Computed values

Calculations on a defect pair of gallium-site tin and gallium-site zinc (Sn_Ga–Zn_Ga) in beta-Ga2O3 (charge +1, spin 1/2, on the Ga site with 4 O at a mean 1.84 Å and the Ga site with 6 O at a mean 2.00 Å, about Cs symmetry, nucleus: Ga with 4 O at 1.83 to 1.87 Å, 4.44 Å from the atom with the most spin, mean of 2 alike) with PBEsol on HSE06 geometries yield a ⁶⁹Ga quadrupolar coupling constant CQ of -14.3 MHz and a spin density integrated over the atom's Voronoi cell of 0.000 electrons.
With DD-PBE0 on HSE06 geometries, we obtain for a defect pair of gallium-site calcium and gallium-site zinc (Ca_Ga–Zn_Ga) in GaN (charge -1, spin 1/2, about Cs symmetry, nucleus: Ga with 4 N at 1.91 to 1.96 Å, 3.42 Å from the atom with the most spin, mean of 2 alike) a ⁶⁹Ga quadrupolar coupling constant CQ of -11.6 MHz and a spin density integrated over the atom's Voronoi cell of -0.002 electrons.
With PBEsol on HSE06 geometries, we obtain for a defect pair of zirconium-site gallium and an oxygen vacancy defect (Ga_Zr–Vac_O) in monoclinic ZrO2 in P2_1/c (charge +2, spin 1/2, on the O site with 3 Zr at a mean 2.09 Å, about C1 symmetry, nucleus: Ga with 5 O at 1.92 to 2.03 Å, part of the defect, 1.97 Å from the atom with the most spin) (remark: the sign means little, as η is near 1) a ⁶⁹Ga quadrupolar coupling constant CQ of -14.0 MHz.
Calculations on a defect pair of indium-site gallium and oxygen-site nitrogen (Ga_In–N_O) in bixbyite In2O3 in Ia-3 (charge 0, spin 1/2, on the In site with 6 O at a mean 2.19 Å, about C1 symmetry, nucleus: Ga with 4 O at 1.97 to 2.25 Å and 1 N at 2.00 Å, part of the defect, 2.0 Å from the atom with the most spin) with HSE yield a ⁶⁹Ga quadrupolar coupling constant CQ of -18.9 MHz, a quadrupole asymmetry parameter of 0.23, a spin density integrated over the atom's Voronoi cell of -0.009 electrons, an integrated s spin density inside the atomic PAW sphere of -0.007 electrons, a Np↑ − Np↓ in the atom's PAW sphere of -0.008 electrons and a d-projected spin magnetization within the atom's PAW sphere of 0.002 electrons.
With DD-PBE0 on HSE06 geometries, we obtain for gallium-site iridium (Ir_Ga) in InGaZnO4 in P2/m (Ga and Zn ordered in rows, charge 0, spin 1, about Cs symmetry, nucleus: Ga with 5 O at 1.86 to 2.21 Å, 3.39 Å from the atom with the most spin, mean of 2 alike) a ⁶⁹Ga quadrupolar coupling constant CQ of 13.6 MHz and a spin density integrated over the atom's Voronoi cell of 0.011 electrons.
Calculations on a defect pair of hafnium-site gallium and hafnium-site lanthanum (Ga_Hf–La_Hf) in ordered Hf0.5Zr0.5O2 in Pc (polar orthorhombic phase, Hf and Zr in alternate (001) planes, charge -1, spin 1/2, about C1 symmetry, nucleus: Ga with 4 O at 1.88 to 1.93 Å, part of the defect, 2.81 Å from the atom with the most spin) with r2SCAN on HSE06 geometries (remark: this charge is never the stable one) yield a ⁶⁹Ga quadrupolar coupling constant CQ of -31.3 MHz and a spin density integrated over the atom's Voronoi cell of -0.006 electrons.